{"compound": "Ga diffusion along the Rh(111)/O-terminated α-quartz SiO2(0001) coincidence interface", "system": "13:4 coincidence cell, rotation angle 13.9°, SiO2 strained by -1.5% and -1.5%", "method": "r2SCAN", "remark": "this method missed its lab check; an idealized interface", "diffusion barrier of the Ga_RhV_Rh pair along [-101] [eV]": 2.07, "diffusion barrier of the Ga_RhV_Rh pair along [1-21] [eV]": 2.07, "gallium interstitial or interstitialcy migration barrier in the [-101] direction [eV]": 1.56, "gallium interstitial or interstitialcy migration barrier in the [1-21] direction [eV]": 1.56}
{"compound": "HI(ads) → H(ads) + I(ads) over Ru(0001) at 2.9 nm⁻² CH2CHCH2 precoverage", "system": "supercell area of 1.02 nm²", "method": "RPBE//rev-vdW-DF2", "remark": "the clean surface's value is doubtful", "transition-state destabilization relative to the clean surface, both energies referenced to the gas (positive = less stable) [eV]": 0.40}
{"compound": "the reaction MoCl4* → MoCl3* + Cl* on Si-terminated Mo5Si3(110)", "method": "RPBE//rev-vdW-DF2", "remark": "a bond is so stretched that an adsorbate may be little more than its pieces; the path may not begin at the reactant's pose; it probably has a faster way to split", "activation energy from the adsorbed reactant [eV]": 0.01}
{"compound": "P6_3mc BeO", "system": "stress-free, lowest unconstrained path found for polarization reversal in 48 formula units", "method": "r2SCAN", "remark": "not checked against measurements", "ΔE_sw (switching barrier) [meV per formula unit]": 58.9}
{"compound": "cleavage of the Ge–O bond of the germanium silicate cluster model GeF3-OSi(OH)3 by HF2⁻ in water", "system": "3 extra explicit H2O, [etchant] = 1 M, associative pathway", "method": "ωB97M-V/C-PCM//B3LYP-D4", "remark": "this method missed its lab check", "Gibbs energy change from the separated reactants to the first intermediate (adduct) at 25 °C [kJ mol⁻¹]": -65.4, "ΔG of TS2 vs. separated reactants (Ge–O formation, 25 °C) [kJ mol⁻¹]": -53.0, "Gibbs free energy of the second intermediate (adduct) relative to the separated reactants at 25 °C [kJ mol⁻¹]": -84.6, "ΔG(TS3, 3 H transfers) vs. separated reactants at 25 °C [kJ mol⁻¹]": -67.8, "Gibbs energy ΔG at 25 °C of the third intermediate (an adduct) referenced to infinitely separated reactants [kJ mol⁻¹]": -75.3, "ΔG(isolated reactants → Ge–O cleavage TS4) at 25 °C [kJ mol⁻¹]": -50.4}
{"compound": "4H-SiC", "space_group": "P63mc", "system": "Sc on Si's site next to Sc on Si's site, on the quasi-cubic site of Si and the quasi-cubic site of Si, net spin 1 μB at charge -1 and 0 μB at charge -2", "method": "DD-r2SCAN + one-dimensional multiphonon theory with HSE06 coupling", "remark": "the pair isn't bound at some charges; from an extrapolated curve; other routes probably dominate; such values missed their lab check badly, and real capture can be far faster", "direct non-radiative multiphonon capture cross-section for holes at 300 K, defect initially in charge state -2 [cm²]": 1.2e-16}
{"compound": "reaction Ni(iPr-amd)* → Ni* + iPr-amd* on Al-terminated Ni2Al3(10-11)", "system": "iPr-amd: N,N'-diisopropylacetamidinate", "method": "RPBE//rev-vdW-DF2", "remark": "this method puts whole depositions too far uphill", "ΔE_rxn (species adsorbed separately) [eV]": -0.37}
{"compound": "amorphous oxide with a metal composition of In:Ga:Zn = 5:1:6", "system": "O atom (bonded to 3 In and 1 Zn; 3.84 Å from the defect) at interstitial H (charge +1; as a hydroxyl; nearest metals Ga at 2.4 Å, In at 2.6 Å, Zn at 2.9 Å, In at 3.1 Å and In at 3.2 Å)", "method": "LAK on r2SCAN geometries", "remark": "such values missed their lab check; a learned potential made the glass", "oxygen-17 quadrupolar coupling C_Q [MHz]": -2.92}
{"compound": "rhombohedral Bi2Te3", "system": "Pt substitutional on Bi", "method": "DD-RSH-CAM", "remark": "a further charge may be stable; this method missed its lab check", "highest stable charge state [e]": 1, "lowest stable defect charge state [e]": -1}
{"compound": "clean GaAs(111)A-2×2", "system": "reaction Si2H6(g) → SiH3* + SiH3* (dissociative adsorption; SiH3 goes to the Ga atom and SiH3 to the As atom) at two bonded surface atoms (bare Ga and bare As), 1.66 nm² cell", "method": "HSE06-D3(BJ)//r2SCAN+rVV10", "remark": "r2SCAN+rVV10 missed its lab check on barriers", "E_a from the adsorbed state [eV]": 1.58, "energy of the transition state above the separated reactants [eV]": 0.99, "ΔE‡_rev [eV]": 1.56, "overall barrier height, largest energy difference between any state and a later, higher one [eV]": 1.58}
{"compound": "Si2CN4", "space_group": "Aea2, orthorhombic", "system": "S substitutional on N, Wyckoff 8b site, 1-fold coordinated by C, mean neighbour distance 1.21 Å", "method": "r2SCAN", "Q_Bader(S), q = -1 [e]": -0.73, "Q_Bader(S), q = -2 [e]": -0.84}
{"compound": "AlN(0001) with 75% of the surface Al atoms terminated by NH2 and 25% by NH3, after adsorption of 6.0 HCl/nm²", "system": "removal of one surface atom as NH3(g), 1.00 nm² supercell", "method": "r2SCAN+rVV10", "remark": "not checked against measurements; an upper bound; the polar slab has an unscreened field", "lowest-energy removal cost among the sites examined, any ligands taken off the surface [eV]": 0.72}
{"compound": "reaction Ru(acac)3* → Ru(CH3C(O)CHC(CH2)O)(acac)2* + H* on Al/Ru-terminated RuAl(110)", "system": "acac: acetylacetonate", "method": "rev-vdW-DF2", "remark": "this method puts whole depositions too far uphill", "ΔE_rxn (species adsorbed separately) [eV]": -0.51}
{"compound": "originally bare wurtzite ZnO(10-10) on which O has been replaced by 2 Cl at 1.5 per nm²", "system": "recoil ejection of Zn from the surface, kick along the outward normal to the Zn atom, which has 2 Zn-O and 2 Zn-Cl bonds to the surface and lies 2.85 Å below the highest atom, 1.34 nm² cell at 0 K, one trajectory after a recoil of 13.85 eV, the departing fragment being the kicked atoms with any ligands that hung on them, less any that have broken away", "method": "r2SCAN molecular dynamics", "height of the departing fragment above its starting position at 8.43 fs [angstrom]": 0.53, "height of the departing fragment above its starting position at 17.53 fs [angstrom]": 1.07, "height of the departing fragment above its starting position at 25.57 fs [angstrom]": 1.51, "height of the departing fragment above its starting position at 35.45 fs [angstrom]": 2.03, "height of the departing fragment above its starting position at 45.85 fs [angstrom]": 2.56, "height of the departing fragment above its starting position at 55.38 fs [angstrom]": 3.00}
{"compound": "gas-phase ligand exchange between W(CH3)2F4 and Al(CH3)3 to form W(CH3)3F3 and Al(CH3)2F", "method": "PW6B95-D3(BJ)//ωB97X-D3(BJ)", "remark": "not checked against measurements", "heat of reaction ΔH at 298 K [kJ mol⁻¹]": -47.7}
{"compound": "the reaction Al(CH3)3* → Al(CH3)2* + CH3* on Al/Co-terminated CoAl(110) precovered with 3.3 CH2CHCH2 per nm²", "system": "0.91 nm² cell", "method": "optB88-vdW//rev-vdW-DF2", "remark": "this method puts whole depositions too far uphill", "ΔE_rxn (species adsorbed separately) [eV]": -0.92}
{"compound": "amorphous oxide of In and Ga in the atomic ratio 1:5", "system": "Ga atom (bonded to 4 O at 1.82 to 1.87 Å) (the highest in coupling of 3 such), sample 4, generated by quenching, no defect introduced", "method": "HSE06 on r2SCAN geometries", "remark": "such values missed their lab check; a learned potential made the glass", "gallium-71 quadrupolar coupling C_Q [MHz]": 19.3}
{"compound": "Nb3Al intermetallic", "space_group": "Pm-3n, cubic", "system": "free-standing (100) nanofilm (thickness 0.2 nm), thickness 1 atomic layer(s), Al/Nb surfaces on both sides", "method": "PBEsol on rescaled r2SCAN geometries", "remark": "functionals differ widely on its moments", "highest atom-resolved magnetic moment [μB]": 0.25, "min. on-site moment μ_min (negative if antiparallel to μ_max) [μB]": 0.00, "summed site magnetic moments Σm_i per 3-atom cell [μB]": 0.49}
{"compound": "the gas-phase ligand exchange TaHI4 + AlH3 → TaH2I3 + AlH2I", "method": "ωB97X-D3(BJ)", "entropy change at 298 K and 1 bar from the separated reactants to the singlet activated complex of step 2 of 2 [J/(mol K)]": -160.4, "zero-point vibrational energy (ZPVE) of the transition state relative to the separated reactants for singlet step 2 of 2 [kJ mol⁻¹]": 11.0}
{"compound": "the aqueous equilibrium [Sn(C2H6O7P2)(OH)(H2O)]⁻ ⇌ [Sn(C2H4O7P2)(H2O)2]²⁻ + H⁺", "system": "ligand, in any protonation state: 1-hydroxyethane-1,1-diphosphonate", "method": "DLPNO-CCSD(T)/CBS//B3LYP-D4 plus ωB97M-V/SMD solvation with no outer waters and a literature proton hydration energy", "remark": "the same calculation in ωB97M-V/SMD missed its lab check; the method's mean absolute error on like measurements is 4.4 log units", "dissociation constant (pKa, 25 °C)": 9.3}
{"compound": "β-Si3N4(0001) surface with 6.0 NH2/nm² and 6.0 NH/nm²", "system": "reaction N-H* + P(NMe2)3 → N-P(NMe2)2* + HNMe2 (first ligand exchange), cell area 1.50 nm²", "method": "HSE06-D3(BJ)//r2SCAN+rVV10", "lowest unoccupied orbital energy of the slab on the vacuum scale after the step, once any gaseous product has left [eV]": -0.81}
{"compound": "amorphous oxide with a metal composition of In:Ga:Zn = 4:2:3", "system": "O atom (bonded to 1 In and 3 Zn; 2.96 Å from the defect) at an O vacancy holding two H (charge 0; as two H on metals; the missing O was bonded to 1 In, 1 Ga and 2 Zn; nearest metals Ga at 1.6 Å, Zn at 1.9 Å, In at 2.5 Å, Zn at 2.7 Å and Zn at 3.4 Å)", "method": "LAK on r2SCAN geometries", "remark": "such values missed their lab check; a learned potential made the glass", "oxygen-17 quadrupolar coupling C_Q [MHz]": 1.73}
{"compound": "diamond cubic Si", "system": "pair made of a Cr interstitial and substitutional Al, overall spin moment 4 μB when the defect charge is +1, 5 μB when it is 0", "method": "DD-r2SCAN", "remark": "the carrier changes its orbital on the way; such barriers missed their lab check, and real ones can be far lower", "Marcus barrier for hole capture in charge state 0 [eV]": 0.17}
{"compound": "interstitial O near the interface of SiO2 on Si3N4", "system": "1.5 Å into the amorphous Si3N4 from interface 2, bonded to 3 Si at charge +2, bonded to 2 Si at charge -2", "method": "HSE06", "remark": "one site in one model; the glass itself may hold the carrier; includes a wider rearrangement of the stack; the defect moves or rebonds away from this site; this method missed its lab check; includes rebonding", "vertical trap level E_T − E_V(a-Si3N4) for charge +1 → 0 [eV]": 2.81, "Franck-Condon shift in the final state of the +1 → 0 charge transition [eV]": 2.53, "total mass-weighted displacement, +1/0 [amu^½ Å]": 13.0}
{"compound": "MoF5* → MoF4* + F* on Mo(110) precovered with 3.6 C2H5/nm²", "system": "supercell area of 1.12 nm²", "method": "RPBE//rev-vdW-DF2", "remark": "the clean surface's value is doubtful", "transition-state destabilization relative to the clean surface, both energies referenced to the gas (positive = less stable) [eV]": 0.60}
{"compound": "amorphous oxide of Ga and Zn in the atomic ratio 2:1", "system": "Ga atom (bonded to 4 O at 1.82 to 1.86 Å) (the highest in coupling of 4 such), sample 8, generated by quenching, no defect introduced", "method": "HSE06 on r2SCAN geometries", "remark": "such values missed their lab check; a learned potential made the glass", "gallium-71 quadrupolar coupling C_Q [MHz]": 17.6}
{"compound": "dissociation of adsorbed SiH3Cl into adsorbed SiH2Cl and H on Br-covered, Si-terminated tetragonal WSi2(112) (6.4 Br nm⁻²)", "system": "supercell area of 1.24 nm²", "method": "r2SCAN+rVV10//rev-vdW-DF2", "remark": "the same calculation in rev-vdW-DF2 missed its lab check on clean surfaces' barriers; the layer has a lower arrangement that the search missed; the surface itself rearranges; the layer rearranges into a higher form than its reference, and a lower one may exist; the clean surface's value is doubtful; it binds differently on the clean surface", "transition-state destabilization relative to the clean surface, both energies referenced to the gas (positive = less stable) [eV]": 0.87}
{"compound": "amorphous oxide of In and Zn in the atomic ratio 2:1", "system": "In atom (neighbours O at 2.05, 2.16, 2.16, 2.19 and 2.25 Å; nearest metal In at 3.02 Å; 2.42 Å from the defect) at an O vacancy (charge +2; the missing O was bonded to 2 In and 2 Zn; nearest metals Zn at 2.0 Å, In at 2.2 Å, Zn at 2.3 Å, In at 2.4 Å and In at 3.6 Å)", "method": "r2SCAN ΔSCF", "remark": "not checked against measurements; a learned potential made the glass; includes a lasting rearrangement of the glass; without the cell's charged background, about 0.2 eV higher per unit of positive charge", "In 3d core-level binding energy shift relative to the In average in the defect-free film [eV]": 0.45}
{"compound": "gaseous CH2CCHNH2", "system": "N2 bath gas at 100 Pa, reactant at 10 Pa", "method": "unimolecular rate theory on PBE0-D3(BJ)", "remark": "the same calculation in ωB97M-V missed its lab check on main-group rates; faster routes may be missing", "log10 of an upper bound on the total one-step unimolecular decomposition rate in s⁻¹ at 100 °C": -27.4, "log10 of an upper bound on the total one-step unimolecular decomposition rate in s⁻¹ at 200 °C": -17.8, "log10 of an upper bound on the total one-step unimolecular decomposition rate in s⁻¹ at 300 °C": -11.6, "log10 of an upper bound on the total one-step unimolecular decomposition rate in s⁻¹ at 400 °C": -7.4, "temperature for an upper-limit total one-step unimolecular decomposition rate of 0.01 s⁻¹ [°C]": 610}
{"compound": "CH3OH(ads) → CH3(ads) + OH(ads) on F-covered Ir(211), initial F coverage 12.8 atoms nm⁻²", "system": "supercell area of 1.09 nm²", "method": "optB88-vdW//rev-vdW-DF2", "remark": "the same calculation in rev-vdW-DF2 missed its lab check on clean surfaces' barriers; the barrier may be far too high, as the path may not begin at the reactant's lowest pose", "activation energy from the adsorbed reactant [eV]": 1.90, "transition-state destabilization relative to the clean surface, both energies referenced to the gas (positive = less stable) [eV]": -0.31}
{"compound": "diffusion of a vacant O site along the (210) twin boundary in HfO2 of monoclinic structure", "system": "charge +2", "method": "PBEsol", "remark": "the same calculation in r2SCAN missed its lab check; no finite-size charge correction; the two grains differ in potential", "[001] migration barrier [eV]": 0.95, "migration energy barrier for the in-plane direction perpendicular to [001] [eV]": 1.64, "lowest-direction migration energy relative to bulk [eV]": 0.18}
{"compound": "amorphous As2Se3", "system": "reaction As-As + HF → As-F + H-As of one molecule with one As-As bond, at one 2.51 Å bond picked as typical, with the attacked As bonded to 2 Se and 1 As, and the leaving As to 2 Se and 1 As at angles of 94° and 101° to the bond, in the product", "method": "r2SCAN+rVV10", "remark": "a learned potential made the glass", "attacked arsenic to leaving arsenic distance [angstrom]": 3.05, "distance between the attacked As and the F of the molecule [angstrom]": 1.80, "separation between the incoming molecule's F and the transferred H [angstrom]": 4.00, "internuclear distance r from the migrating H to the leaving-group As [angstrom]": 1.53}